DFT results

Formula	Space group	Case	Theory	Remark	Result
the gas-phase dissociation CoCl(CO)3 → CoCl(CO)2 + CO	-	-	r2SCAN-D4//ωB97X-D3(BJ)	not checked against measurements; a ground state's spin is unsure	bond cleavage energy at 0 K 1.22 eV
gaseous SbH2(iPr)	-	name: dihydrido(isopropyl)antimony	PBE0-D3(BJ)//ωB97X-D3(BJ)	not checked against measurements	vertical ionization potential 8.71 eV; adiabatic ionization energy 8.26 eV
dissociation of an isolated TiO(OH)2 molecule into Ti(OH)2 and O⁻ upon capture of a free electron	-	-	PBE0-D3(BJ)//ωB97X-D3(BJ)	not checked against measurements	thermodynamic energy threshold E_thr at 0 K 5.24 eV
Mo3Al	Pm-3n	0.2 at.% excess Al	RPBE + transition-state theory with r2SCAN vibrations	the same calculation in r2SCAN missed its lab check on diffusion in compounds; a lower path may exist	local Arrhenius slope at 300 °C, as an activation energy, of the net-transport (not tracer) diffusivity of Mo 4.07 eV; log₁₀ of the Mo diffusivity for net mass transport (not the tracer diffusivity) in cm²/s at 100 °C -56.7; log₁₀ of the Mo diffusivity for net mass transport (not the tracer diffusivity) in cm²/s at 300 °C -37.5; log₁₀ of the Mo diffusivity for net mass transport (not the tracer diffusivity) in cm²/s at 400 °C -32.2
oxidative attack of aqueous HO2⁻ on the Ge–Si bond of the Ge(SiH3)(OH)2–SiH3 cluster model of SiGe	-	3 additional explicit water molecules, 1 M etchant, stepwise oxidation	ωB97M-V/C-PCM//B3LYP-D4	this method missed its lab check; the change with temperature is unreliable; another path, with a much lower barrier, may be taken instead; ωB97M-V's barriers for Ge and SiGe are far above those from measured etch rates	lg(k/s⁻¹) per bond from Eyring theory at 80 °C and c(etchant) = 1 mol/L 6.9
monoclinic HfO2	P21/c	Rh on Hf's site, net spin 0 μB at charge -1 and 1 μB at charge -2	DD-r2SCAN	such barriers missed their lab check, and real ones can be far lower	classical activation energy for electron capture at charge -1, from the CC diagram 0.22 eV; electron capture barrier from Marcus theory (initial charge state -1) 0.08 eV
bare Mo(110)	-	reaction Mo(CO)6 → Mo(CO)5* + CO* at a full inhibitor layer of pivalic acid (bound by tBuCOOH → C5H9O* + O* + ½ H2; 2.6 per nm²), less one molecule per cell,, 1.54 nm² cell	rev-vdW-DF2//r2SCAN+rVV10	not checked against measurements	transition-state energy referenced to the reactants at infinite separation -2.53 eV; transition-state energy difference between the inhibited and uninhibited surfaces (inhibited − uninhibited, each at its best site) 2.09 eV; reaction energy from the separated reactants to the adsorbed products -3.42 eV
an isolated pair of neutral Cl and Mn atoms	-	lowest electronic state found, head-on collision, by centre-of-mass energy	scalar-relativistic MP2	not checked against measurements	turning-point distance for a collision energy of 10 eV 1.386 angstrom; turning-point distance for a collision energy of 30 eV 1.173 angstrom; turning-point distance for a collision energy of 100 eV 0.898 angstrom; turning-point distance for a collision energy of 300 eV 0.695 angstrom; turning-point distance for a collision energy of 1000 eV 0.4727 angstrom; turning-point distance for a collision energy of 3000 eV 0.3149 angstrom
IGZO	P2/m	Ir_Ga defect, Ga and Zn ordered in rows, charge +3, spin 1/2, about Cs symmetry, nucleus: O with 1 Ir at 1.79 Å, 1 Ga at 2.10 Å and 1 Zn at 2.22 Å, 1.79 Å from the atom with the most spin, mean of 2 alike	HSE06	-	¹⁷O A-tensor eigenvalue of smallest magnitude 11.6 MHz; intermediate-magnitude principal value of the ¹⁷O hyperfine tensor 13.5 MHz; ¹⁷O A-tensor eigenvalue of largest magnitude -68.4 MHz; core spin-polarisation contribution to A_iso(¹⁷O) 21.6 MHz
beta-molybdenum disilicide	-	Cu_i defect	HSE06	an unsure finite-size correction; a lower state may be missing; a less sure level; less sure for a partly filled d or f shell; this method missed its lab check	(+/0) thermodynamic transition level above the valence band edge 0.51 eV; (+/0) thermodynamic transition level below the conduction band edge 0.02 eV
the gas-phase reaction TaCl5 + SiH4 → TaHCl4 + SiH3Cl	-	-	r2SCAN-D4//PBE0-D3(BJ)	not checked against measurements	molar enthalpy of reaction, Δ_rH_m, at 298 K 41.4 kJ/mol
β-Si3N4(0001) with 6.0 OH/nm² and 6.0 NH/nm²	-	reaction O-[C3H9Si]* + MoO2Cl2 → O-MoOCl2(O[C3H9Si])* at a full inhibitor layer of (dimethylamino)trimethylsilane (bound by SiMe3(NMe2) + H* → SiC3H9* + C2H7N; 2.0 per nm²), surface cell area 1.50 nm²	r2SCAN+rVV10	not checked against measurements; the slab has a lower form	transition-state energy referenced to the reactants at infinite separation 1.96 eV; ΔE‡ (from the adsorbed state) 2.36 eV; reaction energy from the separated reactants to the adsorbed products -0.36 eV
amorphous In-Ga-Zn oxide (In:Ga:Zn = 5:1:3)	-	O atom (neighbours Zn at 1.98 Å (which has 4 O), In at 2.15 Å (6 O), In at 2.20 Å (6 O); 2.67 Å from the defect) at interstitial H (charge -1; as H on metal; nearest metals Zn at 1.7 Å, In at 1.8 Å, Zn at 2.6 Å, Zn at 3.1 Å and Ga at 3.2 Å)	HSE06 on r2SCAN geometries	such values missed their lab check; a learned potential made the glass; usually not the lowest form at this charge	nuclear quadrupole coupling constant C_Q of ¹⁷O 5.28 MHz; ηQ 0.17
gaseous Rh(allyl)(CO)⁺	-	doublet, cation of: (allyl)(carbonyl)rhodium	ωB97X-D3(BJ)	-	Rh partial atomic charge (Hirshfeld) 0.58 e; Hirshfeld partial charge on the allyl moiety 0.29 e; Hirshfeld (stockholder) charge of bound CO 0.14 e; Hirshfeld spin population on the Rh atom 1.00; Hirshfeld spin population on the allyl ligand -0.01; Hirshfeld fragment spin population ρ_spin of the carbonyl ligand 0.01
Sb_BV_N in an unsupported honeycomb BN monolayer (h-BN)	-	-	HSE06	depends on the cell's size; not checked against measurements	binding energy (neutral pair from neutral constituents, energy released on pairing) 3.62 eV
surface step RuCl2(CO)3* + Si* → RuCl(CO)3* + SiCl* on the (0001) face of ruthenium	-	-	harmonic transition-state theory on r2SCAN+rVV10//rev-vdW-DF2	the same calculation in rev-vdW-DF2 missed its lab check on barriers; only an estimate, as no saddle converged; further bonds break past the saddle	log10 k_fwd (s⁻¹ per site, unit coverages) at 200 °C 6.7; log10 k_fwd (s⁻¹ per site, unit coverages) at 300 °C 7.6; log10 k_fwd (s⁻¹ per site, unit coverages) at 400 °C 8.3; log₁₀(k_−1/s⁻¹), reverse step, per site with θ = 1 for each reacting adsorbate, T = 300 °C 3.2